Simulation summary

With vdW-DF3-opt2, we obtain for Hf2TeSeS8 (space group P-1) (remark: doubtful: the cell and its end members may not have kept one structure) an alloy formation enthalpy from the C2/m parent compounds HfTeS<sub>4</sub> and HfSeS<sub>4</sub> of 4.329 meV/atom.